Calculated properties

At the HSE06 level, In on the P site (In_P) in cubic InP in F-43m, #216 (charge -1, spin 1/2, about Cs symmetry, nucleus: P with 4 In at 2.56 to 2.57 Å, 4.26 Å from the atom with the most spin, mean of 2 alike) (remark: the isotropic part lacks core polarization) shows an isotropic ³¹P hyperfine coupling a of 83.1 MHz and an axial ³¹P hyperfine coupling b (A∥ = a + 2b) of 20.1 MHz. According to PBEsol on HSE06 geometries, Au substituting for Ga (Au_Ga) in zinc-blende GaP (charge -1, spin 1/2, about Cs symmetry, nucleus: P with 3 Ga at 2.31 to 2.35 Å and 1 Au at 2.40 Å, 3.85 Å from the atom with the most spin, mean of 2 alike) (remark: the isotropic part lacks core polarization; in a test radical the isotropic part was over 25% off the all-electron value) has an isotropic ³¹P hyperfine coupling a of 43.7 MHz and an axial ³¹P hyperfine coupling b (A∥ = a + 2b) of 27.3 MHz.